Simulation summary

PBE+D3(BJ) gives Sb substituting for Sn (site 2 of 2) in MgZnSn2O6 [R3] (1 in 8) (remark: doubtful: it includes the strain energy of another functional's geometry) a substitution energy of 1.69 eV.
revPBE gives the (11-20) surface of AlInPSb [R3m] (6.4 Å film) (remark: doubtful: it includes the strain energy of another functional's geometry) a surface energy of 0.31 J/m2.
PBE+D3(BJ) predicts that a sheet of SiSSe [P3m1] (4 layers) (remark: doubtful) has an ionization potential of 4.95 eV.
DFT (PBE) predicts that cadmium replacing aluminum (CdAl) (site 2 of 3) in Al5W [P6322] (1 in 30) has a density of states within about 0.4 eV of the Fermi level of 0.194 states/eV per atom.
DFT (PBE) gives the (100) surface of MoW2Si6 [Fmmm] (9.1 Å film) a density of states within about 0.2 eV of the Fermi level of 0.518 states/eV per atom.
DFT (PBE) gives tantalum replacing niobium (TaNb) in NbTi2CN2 [P-3m1] (25% Ta) a density of states within about 0.4 eV of the Fermi level of 0.375 states/eV per atom.
DFT (PBE) predicts that iron replacing ruthenium (FeRu) in a sheet of RuOCl2 (under -1% of biaxial strain in its plane, 25% Fe) has a height between the outermost atoms of 3.325 Å, a mean distance from the doped site to its 2 nearest neighbours of 1.793 Å and a change in area per atom of 0.000 %.
SevenNet-0 (machine-learned potential) gives ScYSiO5 [C2] a bulk modulus of 120 GPa.
DFT (PBEsol) predicts that indium replacing tin (InSn) (site 1 of 2) in Sn2ZnCdO6 [R3] (1 in 8) has a lattice constant a of 5.427 Å, a lattice constant c of 14.38 Å, a mean distance from the doped site to its 6 nearest neighbours of 2.182 Å and a change in volume per atom of 0.211 %.
HSE06@PBE gives a freestanding sheet of Mo2WS3Se3 [Cm] (1 layer) (remark: doubtful) an electron affinity of 3.53 eV.
DFT (PBE) gives ScInGa2O6 [R3] an elastic constant C44 of 60.68 GPa, a highest zone-centre vibration of the computed cell of 610.7 cm⁻¹, an energy of mixing from ScIn3O6 and ScGa3O6 in the R3 structure of 10.21 meV/atom, a Poisson's ratio (Hill average) of 0.314, a longitudinal speed of sound in a polycrystal of 6.614 km/s and a transverse speed of sound in a polycrystal of 3.444 km/s.
DFT (PBE) predicts that a (111) film of NiSi2 (about 9 Å thick, with Cu for the outermost Si) has a density of states within about 0.2 eV of the Fermi level of 0.416 states/eV per atom.
DFT (PBE) gives carbon replacing nitrogen (CN) in AlGaNAs [Pmm2] (12.5% C) a density of states within about 0.4 eV of the Fermi level of 0.174 states/eV per atom.
DFT (PBEsol) gives the (100) surface of CuZrSiAs [P4/nmm] (9.1 Å film) a work function of 4.56 eV.
PET-OMAD-S+D3(BJ) (machine-learned potential) gives a freestanding sheet of beta-gallium selenide [P63/mmc] (2 layers) a cleavage energy of 0.49 J/m2.
PBE+D3(BJ) predicts that silicon replacing germanium (SiGe) (site 3 of 3) in GeP (germanium phosphide) [C2/m] (1 in 18) has a lattice constant a of 14.47 Å, a lattice constant b of 3.671 Å, a lattice constant c of 8.976 Å, a mean distance from the doped site to its 4 nearest neighbours of 2.337 Å and a change in volume per atom of -0.369 %.